Calculations on Ag substituting for Al in aluminum nitride (AlN) (charge -1, spin 1/2, about C3v symmetry, nucleus: Al with 4 N at 1.89 to 1.91 Å, 7.09 Å from the atom with the most spin) with HSE06 yield a quadrupole coupling eQVzz/h of ²⁷Al of 1.28 MHz, a field-gradient asymmetry η of 0.00, a net spin on the atom (in its Voronoi cell) of 0.004 electrons, a net s spin on the atom (in its PAW sphere) of 0.001 electrons, a net p spin on the atom (in its PAW sphere) of 0.002 electrons and a net d spin on the atom (in its PAW sphere) of 0.001 electrons.